{"compound": "monoclinic La2GaN3(111) surface", "space_group": "C2/c", "method": "r2SCAN", "surface energy [J/m2]": 1.20}
{"compound": "Sc3RuC4", "space_group": "Immm", "system": "(001) surface", "method": "r2SCAN", "surface energy [J/m2]": 1.90}
{"compound": "triclinic Pa2GeO6(001) surface", "space_group": "P-1", "method": "r2SCAN", "surface energy [J/m2]": 0.09}
{"compound": "HfZr2WC4", "space_group": "R-3m", "system": "(10-14) surface", "method": "r2SCAN", "surface energy [J/m2]": 2.45}